DFT results

TiRhSn in P63/mmc
functional: r2SCAN meta-GGA
V/N: 16.7 Å³ per atom